In2Ga2P3As (space group Cmm2), on the lattice of In2Ga2P3Sb by LDA (remark: doubtful: the gap is so narrow that the bands may be crossed or inverted) => theoretical VBM–CBM gap 0.04 eV
Fr2MoOI5 (space group I4mm), -4.5% uniaxial strain along [110], other dimensions held by r2SCANh (remark: not the ground state) => theoretical VBM–CBM gap 1.54 eV
HfW3Se7Te (space group P3m1) by vdW-DF-cx => theoretical VBM–CBM gap 0.00 eV
Ba2La2O5 (space group C2/m), on the lattice of Ba2Y2O5 by HSE06 => theoretical VBM–CBM gap 4.02 eV
SrHfP2O8 (space group P-3m1) by DD-r2SCANH => theoretical VBM–CBM gap 7.97 eV
zincblende beryllium sulfide (space group F-43m), +2% biaxial strain in the (111) plane by r²SCAN => theoretical VBM–CBM gap 3.54 eV; vs lab value: unstrained BeS (F-43m): band gap 5.5 eV
KRb2TlCl6 (space group R-3) by SG4 => theoretical VBM–CBM gap 2.60 eV
LiLu2O3H (space group Immm) by HSE06 => theoretical VBM–CBM gap 3.36 eV
ZrRuFeSn (space group F-43m), +2.4% uniaxial strain along [110] by HSEsol => theoretical VBM–CBM gap 0.99 eV
CsRbSn2O3 (space group R-3m), -2.4% biaxial strain in the (10-10) plane, other dimensions held by r²SCAN => theoretical VBM–CBM gap 1.28 eV
ordered Ge0.2Si0.8 (space group I-4m2), at 1.5 GPa by evGW@r2SCAN => theoretical VBM–CBM gap 1.11 eV; vs lab value: Ge0.2Si0.8 (alloy, amorphous): optical gap 1.62 eV (film, hydrogenated (a-Si1-xGex:H), glow discharge)
SrTaO2 (space group C2/m) by r²SCAN => theoretical VBM–CBM gap 0.00 eV